a-SiO<sub>2</sub> with a surface OH coverage of 4.1 per nm², bis(ethylcyclopentadienyl)ruthenium adsorbed on a full inhibitor layer of (3-aminopropyl)triethoxysilane (bound by APTES + H* → SiC7H18NO2* + C2H6O; 1.4 per nm²), less one molecule per cell,, 1.45 nm² supercell, gas pressure 10 Pa; transition-state theory on rev-vdW-DF2//r²SCAN+rVV10 (remark: not checked against measurements; one patch of a glass that a learned potential made; the slab has a lower form; with estimated vibrations); log10 of the equilibrium fractional coverage by the intact molecule at 250 °C, ignoring reactions -4.8
amorphous Si<sub>3</sub>N<sub>4</sub> surface with 4.3 NH<sub>2</sub> nm⁻² and 4.3 NH nm⁻², bis(cyclopentadienyl)ruthenium adsorbed on a full inhibitor layer of acetic acid (bound by AcOH + NH2* → C2H3O2* + NH3; 4.3 per nm²), less one molecule per cell,, 1.16 nm² supercell, gas pressure 10 Pa; transition-state theory on HSE06-D3(BJ)//r²SCAN+rVV10 (remark: not checked against measurements; one patch of a glass that a learned potential made; the slab has a lower form; with estimated vibrations); log10 of the equilibrium fractional coverage by the intact molecule at 250 °C, ignoring reactions -5.0